Calculated properties

1. WSi2 [I4/mmm], Cl trapped at a vacancy of Si, Cl next to 5 W and 5 Si: PBEsol on rescaled r2SCAN geometries (remark: not checked against measurements) Eb of interstitial Cl to the vacancy (no ZPE, Eb > 0 for attraction) 6.61 eV, Cl–vacancy binding energy (relative to interstitial Cl, positive for attraction, with r2SCAN ZPE correction) 6.64 eV